Computed values

Compound; Symmetry; Method; ΔH_f [eV per atom]
ScAl2B6; Pbam; r2SCAN meta-GGA; -0.4